First-principles data

Formula & Space group & Functional & Result \\
\hline
Zr2Mn3Ge & P63/mmc & r2SCAN & per-atom electron population of the occupied Ge(4p) states 3.4; centroid of the occupied Ge 4p PDOS (E$_F$ = 0) -3.47 eV \\
orthorhombic TmVO$_3$ & Pnma, No. 62 & r²SCAN+U & stiffness matrix element C$_{44}$ 72.8 GPa; stiffness matrix element C$_{55}$ 82.6 GPa; stiffness matrix element C$_{66}$ 116 GPa \\
rhombohedral Y$_3$MnNi$_8$ & R3m, No. 160 & r2SCAN & magnetic moment at the Mn site 4.11 Bohr magnetons \\
SrFePtO6 & P312 & r2SCAN & shear modulus μ 43.0 GPa; modulus of elasticity 114 GPa; Poisson's ratio ν 0.33; mass density 6.05 g/cm³; bulk modulus B 102 GPa; universal anisotropy index A^U 1.0 \\